When GaAl3AsSb3 (space group P3m1, No. 156) (+2.4% [0001] uniaxial strain) is calculated with r2SCAN meta-GGA, the ⟨ε⊥⟩ is -0.423 %.
When intermetallic Mo2Ru4AgAl (space group R-3m, No. 166) (-2.4% [0001] uniaxial strain) is calculated with r2SCAN meta-GGA, the ⟨ε⊥⟩ is 0.725 %.
We ran r2SCAN meta-GGA on WZ InP (+1.5% [1-100] uniaxial strain) and found that its ⟨ε⊥⟩ is -0.394 %.
When BeZnSe2 (space group P3m1) (-1.5% uniaxial strain along [0001]) is calculated with r2SCAN meta-GGA, the ⟨ε⊥⟩ is 0.323 %.
When the gallium aluminum nitride Ga3AlN4 (space group I-42m, No. 121) (-1.5% [001] uniaxial strain) is calculated with r2SCAN meta-GGA, the ⟨ε⊥⟩ is 0.544 %.
When Ge3N4 (space group P31c, No. 159) (+1.2% [11-20] uniaxial strain) is calculated with r2SCAN meta-GGA, the ⟨ε⊥⟩ is -0.318 %.
We ran r2SCAN meta-GGA on the titanium niobium silicide Ti2NbSi2 (space group P4/mbm, No. 127) (-1.5% [110] uniaxial strain) and found that its ⟨ε⊥⟩ is 0.449 %.
We ran r2SCAN meta-GGA on the niobium chromium nitride NbCrN (space group P4/nmm, No. 129) (+1% [001] uniaxial strain) and found that its ⟨ε⊥⟩ is -0.165 %.